compound	symmetry	system	method	remark	result
NbSi2	P6222	unsupported Ø 0.97 nm nanowire with [10-10] axial orientation, made, periodic Nb14Si28 cell of 42 atoms, current parallel to the wire, at 300 K	PBEsol + non-self-consistent spin-orbit coupling on rescaled r2SCAN geometries	not checked against measurements	ballistic conductance G with a rigid -0.2 eV shift of the Fermi level 2.65 G₀; ballistic conductance G with a rigid -0.1 eV shift of the Fermi level 2.53 G₀; ballistic conductance G with a rigid +0.1 eV shift of the Fermi level 2.72 G₀; ballistic conductance G with a rigid +0.2 eV shift of the Fermi level 2.88 G₀
AlCu3	Pmmn	unsupported Ø 0.64 nm nanowire with [001] axial orientation, made, 12-atom periodic unit of composition Al3Cu9, a shorter than b, T = 300 K, axial transport	PBEsol on rescaled r2SCAN geometries	not checked against measurements; partly reconstructed from the ideal cut	ballistic conductance 3.90 G₀; conductance per unit cross-section in the ballistic limit 0.940 ×10¹⁵ S/m²; ballistic G/A as a fraction of the bulk value 0.983; conductivity normalised by its bulk value at the same constant τ 0.708